Computed values

Rb3SiTe3 (C2/m) was studied in SevenNet-0 (machine-learned potential), where its E_form equals -0.85 eV atom⁻¹.
Within PET-OMat-S (machine-learned potential), UPtGa5 (P4/mmm) (remark: not the ground state) is found to have an average volume per atom of 18.6 Å^3/atom.
Within PET-OMAD-S+D3(BJ) (machine-learned potential), LiHf2N3 (P-3m1) is found to have a frequency of the lowest Γ-point optical mode (negative values denote imaginary frequencies) of 75.81 cm-1.
Within SevenNet-0 (machine-learned potential), Sr5Pd (P4/mmm) is found to have an elastic constant C44 of 5.03 GPa, a ν (Hill average) of 0.319, a polycrystalline longitudinal sound velocity of 2.703 km/s, an aggregate shear-wave velocity VS of 1.393 km/s and a θD from the mean sound velocity of 131.8 K.